First-principles data

Calculations on Zn$_{3}$VO$_{5}$ (Pmn2$_{1}$) with r²SCAN+U+rVV10 yield a ΔE$_{f}$ of -1.9 eV atom⁻¹. Calculations on olivine-type MgAl$_{2}$S$_{4}$ with r²SCANh yield a ΔE$_{f}$ of -1.4 eV atom⁻¹. With DFT (r2SCAN), we obtain for Cu$_{3}$Si$_{3}$B$_{2}$ (P$\bar{1}$) (no spin) a V/N of 12 Å³ per atom. With hybrid DFT (HSE06), we obtain for LaNdMn2As2Te2 (P3m1) (remark: 4f levels left out) a calculated direct gap E$_{g}$^dir of 1.57 eV and a calculated E$_{gap}$ with SO coupling of 0.67 eV. With DFT (r2SCAN), we obtain for Ni$_{2}$VSb (P6$_{3}$/mmc) a ρ of 8.43 g/cc, a signed distance to the hull of all other phases (positive above) of 131 meV per atom, a cohesive energy of 4.25 eV atom⁻¹ and a D(E$_{F}$) of 0.54 per eV per atom. With DFT (r2SCAN), we obtain for CaMnTe$_{2}$ (P4/nmm) a calculated direct gap E$_{g}$^dir of 1.26 eV. Calculations on Al$_{2}$Si$_{2}$O$_{7}$ (C2/m) with DFT (r2SCAN) yield a calculated bandgap energy of 6.2 eV. Calculations on Cr$_{2}$Se$_{2}$S (P$\bar{1}$) with r²SCAN+rVV10 (remark: the magnetic order is undecided) yield a largest atom-resolved magnetic moment of 2.73 Bohr magnetons, a magnetization of 0.00 T and an energy advantage of parallel spin alignment over the best alternative arrangement of -6 meV per magnetic atom. With DFT (r2SCAN), we obtain for AcThPO$_{2}$ (P3m1) a shear modulus of elasticity of 61 GPa and a Young modulus of 156 GPa. With DFT (r2SCAN), we obtain for Ti$_{2}$SiC MAX phase a compression modulus of 175 GPa. With r²SCAN+U, we obtain for Sr$_{3}$NiO$_{4}$ (Pmmn) a ρ of 5.37 g/cc and a signed distance to the hull of all other phases (positive above) of 37 meV per atom. Calculations on AgSbTeS (C2/m) with vdW-DF3-opt2 yield a V/N of 27 Å³ per atom.